First-principles data

monoclinic NiPd₂RuSi₄ (Pm) by DFT-PBEsol -> V/N 13.5 Å3/atom
orthorhombic GaCo₂YCa (Imm2) by DFT-PBEsol -> bulk modulus B_0 89 GPa